With LAK on r2SCAN geometries, we obtain for an O atom (neighbours Zn at 1.85 Å (which has 3 O), Zn at 1.89 Å (4 O), Zn at 1.89 Å (4 O); 3.14 Å from the defect) at interstitial H (charge 0; as H on metal; nearest metals Zn at 1.7 Å, Zn at 1.8 Å, Zn at 3.1 Å, Zn at 3.3 Å and Ga at 3.3 Å) in amorphous Ga-Zn oxide (Ga:Zn = 1:5) (remark: a learned potential made the glass; the structure isn't a minimum in HSE06; this form is never the stable one in HSE06) a s-orbital spin population in the atom's PAW sphere of 0.002 electrons and a p-orbital spin population in the atom's PAW sphere of 0.070 electrons.
Calculations on BCl<sub>3</sub> adsorbed on the clean Rh(111) surface (molecular adsorption, coverage 1.01 nm⁻²) with rev-vdW-DF2 (remark: the same calculation in r2SCAN+rVV10 missed its lab check; at best metastable, as a reacted form is lower in r2SCAN+rVV10) yield an adsorption energy (negative if bound) of -1.42 eV.
Calculations on interstitial H in amorphous InGaZnO4 (168-atom sample no. 6) with HSE06 (relaxed in HSE06) (remark: a learned potential made the glass; not checked against measurements; the RPA puts such levels lower in energy) yield an E<sub>c</sub> − E(+1/-1) between the ground-state sites of the two charge states (q = -1: hydride only) of -0.92 eV and an E<sub>C</sub> − ε(+1/-1) with each charge state at its lowest-energy site of -0.76 eV.
With RPBE on rescaled r2SCAN geometries, we obtain for a free-standing 0.88 nm thick (0001) film of niobium disilicide (NbSi<sub>2</sub>) (P6<sub>2</sub>22, No. 180) (thickness of 4 atomic planes) (remark: this method missed its lab check on elements' work functions) a workfunction ϕ of 3.88 eV.
With r2SCAN+rVV10, we obtain for hydroxylated monoclinic HfO₂(1̄11) (2.3 terminal OH and 2.3 bridging OH per nm²) with adsorbed AlCl₃ (coverage 0.76 × 10¹⁴ cm⁻², molecular state) a substrate deformation energy E<sub>def</sub>,sub of 1.54 eV, an energy cost of distorting the adsorbate from its free geometry to its adsorbed geometry of 1.92 eV, an adsorbate-surface interaction energy E<sub>int</sub> at the adsorbed geometry of -6.88 eV, an E<sub>ads</sub>,nl (nonlocal dispersion part of the adsorption energy) of -0.43 eV, a ΔZPVE upon adsorption of 0.05 eV and a largest harmonic wavenumber of the adsorbed species of 660 1/cm.
With r2SCAN+rVV10, we obtain for the reaction F(g) → F(surface) on F-covered AlN(10-10) at a coverage of 19.4 F atoms/nm², starting from the clean surface (0.93 nm² surface cell) (remark: not checked against measurements; a rebuilt layer, which a real surface needn't reach) a coverage-averaged reaction energy, 0 → this coverage of -4.80 eV.
With RPBE, we obtain for tantalum(III) nitride (TaN) (P-6m2, No. 187) (WC-type phase, uniaxially strained normal to (0001), no Poisson relaxation) a σ<sub>true</sub> at 1.2% tensile strain of 8.96 GPa, a σ<sub>true</sub> at 3% tensile strain of 21.2 GPa, a σ<sub>true</sub> at 6% tensile strain of 38.8 GPa, a σ<sub>true</sub> at 9% tensile strain of 53.5 GPa and a σ<sub>true</sub> at 12% tensile strain of 65.8 GPa.
Calculations on an yttrium dopant on a hafnium site (YHf) in ordered Hf<sub>0.5</sub>Zr<sub>0.5</sub>O<sub>2</sub> (Pc, No. 7) (total magnetic moment 2 μB for q = +1 and 1 μB for q = 0, metastable configuration at q = 0) with r²SCAN (remark: the same atoms are lower as another defect; one charge would lose its carrier to a band; the host also self-traps holes; from an extrapolated curve; such barriers missed their lab check, and real ones can be far lower) yield a classical h⁺ capture barrier (CCD curve crossing, q<sub>initial</sub> = 0) of 0.20 eV and a hole capture barrier from Marcus theory (initial charge state 0) of 0.20 eV.
Calculations on one CO2 molecule in amorphous phosphosilicate with a 1:8 phosphorus-to-silicon atom ratio (represented by Si<sub>32</sub>P<sub>4</sub>O<sub>74</sub>) (diffusion bottleneck of a single cell, in an Si10O10 ring, centered 2.09 Å from the closest atom of the guest-free glass, closest contact d(C–O) = 2.52 Å) with transition-state theory on r2SCAN+rVV10 (remark: not checked against measurements; the glass is a bond-switching model; uncertain by an order of magnitude or more; a real film may be far more permeable) yield a log₁₀ gas permeability in mol·m/(m²·s·Pa), that cell, dilute limit, 200 °C of -23.4, a log₁₀ gas permeability in mol·m/(m²·s·Pa), that cell, dilute limit, 400 °C of -21.1 and a log₁₀ gas permeability in mol·m/(m²·s·Pa), that cell, dilute limit, 900 °C of -18.7.
With scalar-relativistic r2SCAN, we obtain for a neutral S atom interacting with a neutral Rb atom in vacuum (lowest-lying state found, unrestricted orbitals) a number of spin-up minus spin-down electrons with the atoms 0.2 Å apart of 1, a number of spin-up minus spin-down electrons with the atoms 0.25 Å apart of 1, a number of spin-up minus spin-down electrons with the atoms 0.3 Å apart of 1, a number of spin-up minus spin-down electrons with the atoms 0.35 Å apart of 1, a number of spin-up minus spin-down electrons with the atoms 0.4 Å apart of 1 and a number of spin-up minus spin-down electrons with the atoms 0.45 Å apart of 1.
Calculations on Al-O bond breaking by H<sub>3</sub>PO<sub>4</sub>(aq) in Al<sub>2</sub>O<sub>3</sub> modeled as an Al(OH)F(H<sub>2</sub>O)-OAl(OH)<sub>2</sub>(H<sub>2</sub>O) cluster (3 additional explicit H₂O, etchant at 1 mol L⁻¹, path starting with binding of the new group at the metal center) with r2SCAN-D4/SMD//B3LYP-D4 (remark: this method missed its lab check; the change with temperature is unreliable; the metal has fewer neighbors than in many solids, so may react far more easily than its film; the metal may hold too few waters; ωB97M-V's barriers on metals are below measured ones; forms with a further bridge, which can be much lower, were left out) yield a decadic logarithm of the Eyring–Polanyi rate per bond in s⁻¹ at 80 °C with etchant at 1 mol dm⁻³ of 6.2 and a decadic logarithm of the Eyring–Polanyi rate per bond in s⁻¹ at 160 °C with etchant at 1 mol dm⁻³ of 7.6.
With RPBE//rev-vdW-DF2, we obtain for the SiN(CH<sub>3</sub>)<sub>2</sub> adsorbate on Mo(321) (remark: the same calculation in rev-vdW-DF2 missed its lab check) a formation energy w.r.t. CH<sub>4</sub>(g) + NH<sub>3</sub>(g) + SiH<sub>4</sub>(g) + H<sub>2</sub>(g) of 0.44 eV.
With r2SCAN+rVV10//rev-vdW-DF2, we obtain for the reaction Ti(N(CH3)2)2(NH2)Cl2* → Ti(N(CH3)2)2(NH)Cl2* + H* on N/Ti-terminated TiN(100) (remark: the same calculation in rev-vdW-DF2 missed its lab check) an intrinsic activation energy of the surface step, from the adsorbed reactant of 1.19 eV.
With ωB97M-V//r2SCAN+rVV10, we obtain for adsorption of AlCl₃ on fluorinated wurtzite ZnO(0001) carrying 5.6 bridging F per square nanometre (coverage 0.92 per nm², reacted: split into AlCl2 (on F and Zn) and Cl (on Zn), 1 Al-Cl bond opened) (remark: not checked against measurements; the slab has an unscreened polarization field; counts from the monomer, though the vapour can be largely dimers; other products may be lower) an energy change on reactive adsorption of the gas-phase molecule (negative if exothermic) of -4.08 eV.
Calculations on GaN (P63mc) (wurtzite structure, under a constant hydrostatic tension of 2 GPa, in tension along [2-1-10], other stresses relaxed, stress and strain counted from the hydrostatic state) with r²SCAN yield a d(Ga–N) of the most stretched bond at tensile strain ε = 12.5% of 2.052 Å, a d(Ga–N) of the most stretched bond at tensile strain ε = 15% of 2.076 Å, a d(Ga–N) of the most stretched bond at tensile strain ε = 17.5% of 2.101 Å, a d(Ga–N) of the most stretched bond at tensile strain ε = 20% of 2.126 Å, a d(Ga–N) of the most stretched bond at tensile strain ε = 22.5% of 2.153 Å and a d(Ga–N) of the most stretched bond at tensile strain ε = 25% of 2.179 Å.
With transition-state theory on HSE06-D3(BJ)//r2SCAN+rVV10, we obtain for the reaction SiH3Cl(g) → SiH2Cl* + H* (dissociative adsorption; SiH2Cl goes to the Ge atom and H to the Si atom) at the two atoms of one dimer (bare Si and bare Ge) on otherwise H-covered Si(001) with a (2×1) reconstruction (2.36 nm² surface cell) (remark: r2SCAN+rVV10 missed its lab check on barriers) a base-10 logarithm of the rate constant (s⁻¹) at 800 °C, with the adsorbed state as the initial state of 11.4 and a base-10 logarithm of the rate constant (s⁻¹) at 1000 °C, with the adsorbed state as the initial state of 11.5.
Calculations on the reaction SiH2OCH3* → CH3O* + SiH2* on Si-terminated TaSi2(10-12) with rev-vdW-DF2 (remark: this method missed its lab check; the surface itself rearranges) yield an intrinsic activation energy of the surface step, from the adsorbed reactant of 0.20 eV.
Calculations on the surface reaction Ni(CH<sub>2</sub>CHCH<sub>2</sub>)<sub>2</sub>(ads) + H(ads) → Ni(CH<sub>2</sub>CHCH<sub>2</sub>)(ads) + CH<sub>3</sub>CHCH<sub>2</sub>(ads) on Al/Ni-terminated NiAl(110) with rev-vdW-DF2 (remark: this method missed its lab check) yield an activation barrier with respect to the separately adsorbed reactants of 0.64 eV.
With RPBE on r2SCAN geometries, we obtain for a recoiling Si atom in Si3N4 (β-Si3N4 structure, bonded to 4 N, 182-atom cell at 0 K, kicked about 3° off [10-10], 51° from pointing at a bonded neighbour, on a line that passes 1.1 Å from the Si atom 2.8 Å ahead, one trajectory after a recoil of 35.7 eV) (remark: not checked against measurements) a max. PE over trajectory frames (perfect lattice taken as zero) of 26.99 eV.
Calculations on Ag<sub>2</sub>BiO<sub>3</sub> (Pnna, No. 52) (relaxed using the r2SCAN functional, a the shortest axis and c the longest) with PBEsol + Boltzmann transport with a constant mean free path (remark: the same calculation in r2SCAN missed its lab check; its Fermi surface is small, so slight doping could change this greatly; so anisotropic that a polycrystal's value can lie far from the mean) yield an apparent carrier conc. n<sub>Hall</sub> at 295 K (from magnitude of avg. R<sub>H</sub>) of 0.0572 ×10²² cm⁻³ and a Hall mobility at 295 K normalized to a 1 nm mean free path of 6.81 cm² V⁻¹ s⁻¹.
With r2SCAN-D4//ωB97X-D3(BJ), we obtain for the gas-phase dissociation Y(MeCp)2 → Y(MeCp) + MeCp (remark: not checked against measurements; a ground state's spin is unsure) a ΔE<sub>diss</sub>(0 K) of 4.33 eV.
Calculations on an In atom (bonded to 6 O; to 5 O without the defect; 3.95 Å from the defect) at an O vacancy holding one H (charge -1; as H on metal; the missing O was bonded to 1 In and 2 Zn; nearest metals Zn at 1.8 Å, In at 2.1 Å, Zn at 2.8 Å, Zn at 2.8 Å and Zn at 3.0 Å) in amorphous In-Ga-Zn oxide (In:Ga:Zn = 1:3:6) with LAK on r2SCAN geometries (remark: such values missed their lab check, which had only other elements; a learned potential made the glass; it may ionize in a larger cell; metals trap two of the electrons, and in HSE06 such forms are almost never as stable as charge +1) yield a QCC C_Q for In-115 of 258 MHz.
With r²SCAN, we obtain for C on Al's site next to Zn on Al's site in α-Al2O3 (R-3c) (charge 0, C1 symmetry, atom: the defect's C, with 3 O as neighbours) a highest single-atom vibrational wavenumber with all other atoms frozen of 1292 1/cm, a single-atom vibrational frequency along the axis of intermediate stiffness with all other atoms frozen of 1192 1/cm and a ν̃_E (softest axis, all other atoms fixed) of 716 1/cm.
Calculations on the gas-phase dissociative electron attachment e⁻ + RhCp(NH3) → Rh(NH3)⁻ + Cp with r2SCAN-D4//ωB97X-D3(BJ) (remark: not checked against measurements) yield a 0 K thermochemical threshold energy of 3.10 eV.